Simulation summary

compound & symmetry & case & theory & remark & result \\
\hline
polar o-phase (Pca21) ZrO2 (100) film with 6 layers of metal ions and vacuum on both sides & - & bulk P ∥ c, 1×2 cell, adsorbate-free & HSE06 on r2SCAN+rVV10 geometries & not checked against measurements; the k-mesh can miss a band edge & electron affinity (from the bulk band edge, mean of both faces) 3.02 eV \\
rutile TiO2 with 2 Ga for Ti and 1 O vacancy in 8 formula units & - & lowest arrangement found, (001) film at 0% biaxial strain, space group Cm, the ideal rutile cell's axes a ≤ b & PBEsol on r2SCAN+rVV10 geometries & not checked against measurements & mean Born effective charge of O along a -2.75 e; mean Born effective charge of O along b -2.75 e; mean Born effective charge of O along c -3.19 e \\
Pd5HgP & No. 123 & at the r2SCAN equilibrium geometry & HSE06 + Boltzmann transport with a constant relaxation time & the same calculation in r2SCAN missed its lab check on Hall coefficients for a constant mean free path; the mean Hall coefficient's sign depends on the scattering that is assumed & ordinary weak-field Hall coefficient at 295 K (negative if electron-like) (field along a) 0.685 ×10⁻¹⁰ m³/C; ordinary weak-field Hall coefficient at 295 K (negative if electron-like) (field along c) -1.62 ×10⁻¹⁰ m³/C; ordinary weak-field Hall coefficient at 295 K (negative if electron-like) (averaged over directions) -0.083 ×10⁻¹⁰ m³/C \\
TaNiTe2 & No. 53 & r2SCAN-relaxed structure, c < b < a & DFT (r2SCAN) & without dispersion, so weakly bound layers or chains may lie too far apart & ballistic conductance per area (across the (001) plane) 0.314 ×10¹⁵ S/m²; ballistic conductance per area (across the (100) plane) 0.110 ×10¹⁵ S/m²; ballistic conductance per area (across the (010) plane) 0.0794 ×10¹⁵ S/m²; ballistic conductance per area (across the (110) plane) 0.106 ×10¹⁵ S/m²; ballistic conductance per area (across the (101) plane) 0.267 ×10¹⁵ S/m²; ballistic conductance per area (across the (011) plane) 0.261 ×10¹⁵ S/m² \\
indium-doped wurtzite AlN, 16.7% of cation sites, column-ordered along the c direction & - & Al40In8N48 cell at its equilibrium lattice parameters & r2SCAN+rVV10 & - & mean Bader charge of Al 2.50 e; mean Bader charge of In 1.56 e; mean Bader charge of N -2.34 e \\
pair of neutral S and Sc atoms in vacuum & - & lowest electronic state found, positive when Sc carries the partial positive charge & scalar-relativistic r2SCAN & - & dipole moment (0.15 Å apart) -0.69 D; dipole moment (0.2 Å apart) -0.27 D; dipole moment (0.25 Å apart) 2.11 D; dipole moment (0.3 Å apart) -0.01 D; dipole moment (0.35 Å apart) -0.84 D; dipole moment (0.4 Å apart) 6.32 D \\
InGaZnO4 & No. 10 & complex of an In vacancy defect and an O vacancy defect (Vac(In)–Vac(O)), ordered cation sublattice, sites In(6 O, d̄ = 2.19 Å) and O(3 In + 1 Zn, d̄ = 2.12 Å), M = 1 μB at q = 0 and 0 μB at q = -1 & HISS & such barriers missed their lab check, and real ones can be far lower & classical capture barrier from the configuration-coordinate curves (electron capture at charge 0) 0.17 eV; Marcus capture barrier (electron capture at charge 0) 0.20 eV; Marcus capture barrier (hole capture at charge -1) 0.03 eV \\
SrNiSi3 & No. 107 & at the r2SCAN equilibrium geometry & r2SCAN+SOC & - & product ρλ of resistivity and mean free path (constant mean free path, along a) 13.3 ×10⁻¹⁶ Ω m²; product ρλ of resistivity and mean free path (constant mean free path, along c) 22.3 ×10⁻¹⁶ Ω m²; product ρλ of resistivity and mean free path (constant mean free path, from the conductivity's mean over directions) 15.3 ×10⁻¹⁶ Ω m² \\
an interstitial O2 molecule in amorphous In2O3 & - & at a site beside a void where it rests at charge 0 as a triplet O2 molecule, with O bonded to no metal, and O bonded to no metal & HSE06 (relaxed in HSE06) & a learned potential made the glass; not checked against measurements, and a related check on crystals missed; one site in one model & transition level below conduction band (0/-2) 0.54 eV; transition level below conduction band (0/-1) 0.74 eV; transition level below conduction band (-1/-2) 0.34 eV \\
pristine Mo(110) & - & reaction Mo(cht)(CO)3 → Mo(cht)(CO)2* + CO* (Mo(cht)(CO)3 = tricarbonyl(cycloheptatriene)molybdenum) at a full inhibitor layer of trimethoxy(propyl)silane (bound by Si(nPr)(OMe)3 → SiC5H13O2* + CH2O* + ½ H2; 2.0 per nm²), less one molecule per cell,, A = 1.54 nm² per cell & rev-vdW-DF2//r2SCAN+rVV10 & not checked against measurements; the inhibitors move aside, over an unknown barrier & reaction energy (from the separated reactants to the adsorbed products) -5.34 eV \\
aminated monoclinic HfO2(001), with 3.8 bridging NH2 and 3.8 bridging OH per nm² & - & reaction N-H* + MoO2Cl2 → N-MoO2Cl* + HCl (first ligand exchange), A = 1.06 nm² per surface cell & rev-vdW-DF2//r2SCAN+rVV10 & r2SCAN+rVV10 missed its lab check on barriers; a higher saddle may lie on the way; a lower path may exist & activation barrier (from the adsorbed state) 1.45 eV; transition-state energy (relative to the separated reactants) -0.06 eV; reverse barrier (from an intermediate) 0.82 eV; overall barrier (largest rise from any state to a later one, desorption included) 1.81 eV \\
trigonal YOF & - & Si incorporated on the O sublattice (Si(O)) & DD-RSH-CAM & this charge state isn't settled & distance from the Si atom to its nearest neighbour, Y (charge -1) 2.57 Å; displacement of the Si atom from the lattice site (charge -1) 0.52 Å; distance from the Si atom to its nearest neighbour, Y (charge -2) 2.56 Å; displacement of the Si atom from the lattice site (charge -2) 0.65 Å; distance from the Si atom to its nearest neighbour, Y (charge -3) 2.56 Å; displacement of the Si atom from the lattice site (charge -3) 0.66 Å \\
interstitial La in amorphous SiOCN containing 11% H & - & defect charge 0, energetically preferred site of each cell, arithmetic mean over cells & DFT (r2SCAN) & the glass is a bond-switching model; charge or spin leaves the guest in some cells & Bader charge of La 2.12 e; net spin moment 1 μB \\
4H-SiC & No. 186 & complex of N incorporated on the C sublattice and O incorporated on the C sublattice (N(C)–O(C)), energetically preferred configuration in each charge state & DD-r2SCAN & the pair may not be bound; not checked against measurements & relaxation volume (charge +2, Fermi level at the valence band top) -1.2 Å³; relaxation volume (charge +2, Fermi level at the conduction band bottom) -0.2 Å³; slope of the formation energy with tensile biaxial strain in the (001) plane (charge +2, Fermi level at the valence band top) -101 meV/%; slope of the formation energy with tensile strain under uniaxial stress along [100] (charge +2, Fermi level at the valence band top, minimum over orientations) -110 meV/%; slope of the formation energy with tensile strain under uniaxial stress along [100] (charge +2, Fermi level at the valence band top, maximum over orientations) 45 meV/% \\
titanium-doped tetragonal-phase Hf0.5Zr0.5O2 (P42/nmc), doping level 12.5% of cation sites & - & lattice-matched to the polar phase's (001) plane under 0% biaxial strain, own minimum-energy orientation, cation disorder from a single Hf14Zr14Ti4O64 SQS & DFT (PBEsol) & the same calculation in r2SCAN+rVV10 missed its lab check; the tetragonal cell is distorted, and is tetragonal only on average & mean static permittivity (at fixed strain) 40.1; static permittivity normal to the film (at fixed strain, with its fourfold axis in the film's plane) 50.5; lowest principal static permittivity (at fixed strain) 20.1; middle principal static permittivity (at fixed strain) 46.8; highest principal static permittivity (at fixed strain) 53.4 \\
Cr3Si-type Nb3Al & - & at the r2SCAN equilibrium geometry & HSE06 + Boltzmann transport with a constant mean free path & the same calculation in r2SCAN missed its lab check; the lattice has imaginary phonons at 295 K in one or more functionals & apparent carrier density from the size of the mean Hall coefficient at 295 K 4.70 ×10²² cm⁻³; Hall mobility at 295 K per nm of mean free path 1.77 cm²/(V s) \\
Mo substituting for one Sc atom at a depth of 4.9 Å in Al/Sc-terminated Al3Sc(111) & - & - & RPBE on rescaled rev-vdW-DF2 geometries & the same calculation in rev-vdW-DF2 missed its lab check on pure metals & substitution energy (Mo taken from solid Mo, Sc returned to solid Sc) 1.32 eV \\
Si2N2O & No. 36 & P incorporated on the Si sublattice (P(Si)), charge -1, atom: P with 1 O at 1.61 Å and 2 N at 1.76 to 1.78 Å, part of the defect & r2SCAN ΔSCF & such values missed their lab check, which had only other elements & core-level P 2p binding-energy shift (relative to P on Si's site at charge +1) -3.89 eV; initial-state part of the P 2p shift (relative to P on Si's site at charge +1) -3.82 eV; final-state (screening) part of the P 2p shift (relative to P on Si's site at charge +1) -0.07 eV \\
HfO2 with the monoclinic P21/c structure, Al acceptors on 6.25% of the cation sublattice, O-site vacancies (1.56%) providing charge compensation & - & lattice-matched to the polar phase's (111) plane under 0% biaxial strain, own minimum-energy orientation, cation disorder from a single Hf30Al2O63 SQS & DFT (PBEsol) & not checked against measurements; the monoclinic phase is strongly distorted & mean static permittivity (at fixed strain) 26.1; static permittivity normal to the film (at fixed strain, with its long axis at about 55° to the film's normal, its twofold axis at about 55° to the film's normal and the normal within its acute angle) 21.9; mean optical permittivity 4.84; lowest principal static permittivity (at fixed strain) 16.2; middle principal static permittivity (at fixed strain) 24.3; highest principal static permittivity (at fixed strain) 37.6 \\
wurtzite-structure Al0.67Sc0.33N with 8.33% of its cation sites occupied by Ga & - & (0001) thin film, +2% epitaxial strain, one Al28Sc16Ga4N48 SQS supercell, lowest unconstrained path found for ferroelectric switching of 48 f.u. & DFT (PBEsol) & not checked against measurements & switching barrier 53.5 meV per formula unit \\
pristine Ru(0001) & - & reaction MoO2Cl2 → MoOCl2* + O* at a full inhibitor layer of ethanol (bound by EtOH → C2H5O* + ½ H2; 5.7 per nm²), less one molecule per cell,, A = 1.57 nm² per cell & rev-vdW-DF2//r2SCAN+rVV10 & not checked against measurements; its electronic state is in doubt; the inhibitors move aside, over an unknown barrier & reaction energy (from the separated reactants to the adsorbed products) -2.35 eV \\
C & Fd-3m & N on C's site next to interstitial H, in its lowest form at each charge & hybrid DFT (HSE06) & - & transition level above valence band (+1/0) 0.82 eV; pressure coefficient of the transition level's height above the valence band (+1/0) 1 meV/GPa; pressure coefficient of the transition level's depth below the conduction band (+1/0) 5 meV/GPa \\
pristine W(110) & - & reaction Hf(MeCp)2Me2 → C14H19Hf* + H* (by C-H scission; Hf(MeCp)2Me2 = dimethylbis(methylcyclopentadienyl)hafnium) at a full inhibitor layer of aniline (bound by aniline → C6H6N* + ½ H2; 2.0 per nm²), less one molecule per cell,, A = 1.48 nm² per cell & rev-vdW-DF2//r2SCAN+rVV10 & not checked against measurements & reaction energy (from the separated reactants to the adsorbed products) -1.98 eV \\
gas-phase negative ion formation via e⁻ + AlCl3(C2H4) → AlCl2(C2H4) + Cl⁻ & - & - & CCSD(T)//ωB97X-D3(BJ) & not checked against measurements & thermochemical threshold energy at 0 K 0.96 eV \\